reactant complex of the gas-phase reaction Hf(CH3O)3Cp + Si(NH2)4 → Hf(CH3O)2(NH2)Cp + Si(NH2)3(OCH3), singlet; second reactant: a molecular model of an amino group; surface modeled: silicon nitride; PBE0-D3(BJ)//ωB97X-D3(BJ) (remark: not checked against measurements); 298 K enthalpy referenced to the isolated reactants: -47.1 kJ/mol
post-reaction complex of the ligand exchange TiBr4 + AlI3 → TiBr3I + AlBrI2 in the gas phase, S = 0; PW6B95-D3(BJ)//ωB97X-D3(BJ) (remark: not checked against measurements); 298 K enthalpy referenced to the isolated reactants: -58.4 kJ/mol
reaction intermediate of Rh(CH2CHCH2)3 + AlCl3 → Rh(CH2CHCH2)2Cl + Al(CH2CHCH2)Cl2 (ligand exchange, gas phase), singlet, with both the reactant and the product bonds; r²SCAN-D4//ωB97X-D3(BJ) (remark: not checked against measurements); 298 K enthalpy referenced to the isolated reactants: -93.8 kJ/mol
an intermediate of the gas-phase ligand exchange Ru(Me-amd)2(CO)2 + Si2H6 → RuH(Me-amd)(CO)2 + CH3NC(CH3)N(CH3)SiH2SiH3, singlet, with both the old and the new bonds; Me-amd: N,N'-dimethylacetamidinate; r²SCAN-D4//ωB97X-D3(BJ) (remark: not checked against measurements); 298 K enthalpy referenced to the isolated reactants: 0.3 kJ/mol
an intermediate of the gas-phase addition MoO2I2 + HCHO → Mo(HCOO)(OH)I2, singlet, whose only reacting bonds are the old H-C and the new C-O; r²SCAN-D4//ωB97X-D3(BJ) (remark: not checked against measurements); 298 K enthalpy referenced to the isolated reactants: -12.6 kJ/mol
pre-reaction complex of the gas-phase insertion RhCl(PF3)2 + SiH2 → Rh(SiH2Cl)(PF3)2, S = 0; ωB97M-V//ωB97X-D3(BJ) (remark: not checked against measurements); 298 K enthalpy referenced to the isolated reactants: -221.8 kJ/mol
the reactant complex of the gas-phase protolysis MoOF4 + CH3OH → MoO(CH3O)F3 + HF, singlet; r²SCAN-D4//ωB97X-D3(BJ) (remark: not checked against measurements); 298 K enthalpy referenced to the isolated reactants: -75.0 kJ/mol
product complex of the gas-phase protolysis RhCp(CO)2 + HCl → RhCl(CO)2 + CpH, S = 0; r²SCAN-D4//ωB97X-D3(BJ) (remark: not checked against measurements); 298 K enthalpy referenced to the isolated reactants: -21.3 kJ/mol
product complex of the gas-phase ligand exchange MoH2Cp2 + BCl3 → MoHCp2Cl + BHCl2, S = 0; ωB97M-V//ωB97X-D3(BJ) (remark: not checked against measurements); 298 K enthalpy referenced to the isolated reactants: -49.1 kJ/mol
reactant complex of the gas-phase protolysis CuCl + (CH3)2NNH2 → Cu(CH3N(CH3)NH) + HCl, S = 0; r²SCAN-D4//ωB97X-D3(BJ) (remark: not checked against measurements); 298 K enthalpy referenced to the isolated reactants: -189.9 kJ/mol
post-reaction complex in the gas-phase reaction of Si(OCH3)3(CH2CH2CH3) with Si(NH2)4 to give Si(NH2)(OCH3)2(CH2CH2CH3) and Si(NH2)3(OCH3), singlet; second reactant: a molecular model of an amino group; surface modeled: silicon nitride; PBE0-D3(BJ)//ωB97X-D3(BJ) (remark: not checked against measurements); 298 K enthalpy referenced to the isolated reactants: -35.9 kJ/mol
an intermediate of the gas-phase silylation IrCl(CO)3 + Si2H6 → Ir(SiH3)(CO)3 + SiH3Cl, singlet, whose only reacting bonds are the old Ir-Cl and the new Ir-Si, off the path; ωB97M-V//ωB97X-D3(BJ) (remark: not checked against measurements); 298 K enthalpy referenced to the isolated reactants: -110.2 kJ/mol
reaction intermediate of Ni(CH2CHCH2)2 + SiH2Cl2 → Ni(CH2CHCH2)Cl + SiH2ClCH2CHCH2 (ligand exchange, gas phase), singlet, whose only reacting bonds are the old Ni-C and the new Ni-Cl and the new Si-C, off the path; r²SCAN-D4//ωB97X-D3(BJ) (remark: not checked against measurements); 298 K enthalpy referenced to the isolated reactants: 33.1 kJ/mol
reactant complex of the gas-phase ligand exchange Rh(C2H4)2Cp + AlCl3 → Rh(C2H4)2Cl + AlCpCl2, S = 0; r²SCAN-D4//ωB97X-D3(BJ) (remark: not checked against measurements); 298 K enthalpy referenced to the isolated reactants: -102.2 kJ/mol
reactant complex of the gas-phase reaction Ru(dmpd)2 + Si(OH)4 → Ru(OSi(OH)3)(dmpd) + Hdmpd, singlet; second reactant: a molecular model of a silanol, in a model with no Si-H; surface modeled: silica; Hdmpd: 2,4-dimethyl-1,3-pentadiene, dmpd: 2,4-dimethylpentadienyl; ωB97M-V//ωB97X-D3(BJ) (remark: not checked against measurements); 298 K enthalpy referenced to the isolated reactants: -34.7 kJ/mol
the reactant complex of the gas-phase abstraction Pt(CH3)2(cod) + OH → Pt(CH2)(CH3)(cod) + H2O, doublet; cod: 1,5-cyclooctadiene; PW6B95-D3(BJ)//ωB97X-D3(BJ) (remark: not checked against measurements); 298 K enthalpy referenced to the isolated reactants: -89.6 kJ/mol